We ran revPBE on ZrHfN2 (P-6m2) and found that its electronic density of states near the Fermi level (within about 0.2 eV) is 0.257 states/eV per atom.
When HfWO5 (Pm) ([100] axis strained uniaxially by +1.5%) is calculated with PBE, the a is 3.973 angstrom, the cell parameter along the b axis is 3.821 angstrom, the lattice constant c is 6.615 angstrom, the calculated density is 7.423 g/cm3, the average distance from each atom to its closest neighbor is 1.903 angstrom and the shortest Hf–X distance (X in the first shell) is 1.971 angstrom.
When Ca2Cd2SbAsI2 (Fmm2) (+1.2% [001]/[100] shear strain) is calculated with PBE0@PBE, the calculated direct gap Eg,dir is 2.645 eV.
We ran MACE-MPA-0 (machine-learned potential) on Mg3S2Se (P3m1) and found that its cell volume per atom is 24.6 Å³ per atom.
We ran r2SCAN on SrAl2PbO6 (P4/mmm) and found that its cell volume per atom is 10.7 Å³ per atom.
We ran r2SCAN on Lu2TaNbO8 (Immm) ([001] axis strained uniaxially by -1.2%) and found that its maximum distance from Ta to its first-shell neighbors is 2.034 angstrom and its strain averaged over the two transverse directions is 0.127 %.
When Ta6PdNi6Ga16 (Fm-3m) is calculated with PBE, the net magnetic moment μ is 0.00 Bohr magnetons per atom.
We ran PBEsol on HfSiSe4 (P-4m2) and found that its calculated density is 6.542 g/cm3, its average distance from each atom to its closest neighbor is 2.530 angstrom, its a is 4.395 angstrom, its lattice constant c is 6.866 angstrom and its mean distance between the silicon site and the 4 closest atoms is 2.506 angstrom.
We ran PBEsol on SrAuSi3 (I4mm) (+2.25% (001) biaxial strain, out-of-plane dimension fixed) (remark: doubtful) and found that its energy difference ΔE with respect to the unstrained lattice is 11.94 meV/atom.
We ran LDA on TiCrAlC (P3m1) (P3m1 site ordering, fraction of unlike pairs = 33%) (remark: doubtful: it includes the strain energy of another functional's geometry) and found that its total energy with respect to the P63mc-ordered phase is 11.15 meV/atom.
When ilmenite CdSnO3 (R-3) is calculated with PBE+D3 (remark: doubtful: it includes the strain energy of another functional's geometry), the formation enthalpy is -1.52 eV per atom.
We ran LDA on Al2NP (P3m1) (+1% isotropic strain within the (0001) plane) and found that its softest optical mode frequency at q = 0 (negative if unstable) is 149.0 1/cm.
When B20 ruthenium monosilicide (+3% strain along [111], no Poisson relaxation) is calculated with vdW-DF-cx, the energy difference ΔE with respect to the unstrained lattice is 14.23 meV/atom and the σ (uniaxial, tension positive) is 11.15 GPa.
When ZnSnPAs (I212121) is calculated with PBEsol, the K0 is 67 GPa.
When CaCo2CO (Fmmm) is calculated with PBE, the electronic density of states near the Fermi level (within about 0.2 eV) is 0.483 states/eV per atom.
When W15Co (Pm-3m) is calculated with PBE, the electronic density of states near the Fermi level (within about 0.4 eV) is 0.621 states/eV per atom, the spin polarization near the Fermi level is -6.52 % and the maximum spin magnetic moment on a single atom is 1.328 μ_B.